Calculated properties

compound, space group, system, functional, result
Mg2PdBi, P4/mmm, "Zn substituting for Mg, 1 in 16", r2SCAN+SOC, DOS near E_F (about ±0.4 eV) 0.349 states/eV per atom
rock-salt gallium monotelluride, No. 225, "Te-site Se, 1 of 16 replaced", r2SCAN, DOS near E_F (about ±0.4 eV) 0.370 states/eV per atom
dilanthanum trisulfide (La₂S₃), No. 12, "(010) surface, 6.3 Å thick", HSE06, surface energy γ 0.5 J m-2
Hf₄RuZn₃(110) surface, No. 123, 11.5 Å thick, HSEsol, DOS near E_F (about ±0.2 eV) 0.554 states/eV per atom